| Formula | System | Functional | Remark | Mean Bi–X distance (X = bonded atom) [Å] | d<sub>min</sub> of Bi bonds [Å] | Bi effective coordination number | Maximum bismuth offset with respect to its site in the ideal structure [Å] | Mean Sc–X distance (X = bonded atom) [Å] | d<sub>min</sub> of Sc bonds [Å] |
|---|---|---|---|---|---|---|---|---|---|
| perovskite compound BiScO<sub>3</sub> | unstressed R3c structure | r2SCAN+rVV10 | not checked against measurements | 2.366 | 2.287 | 5.6 | 0.75 | 2.103 | 2.051 |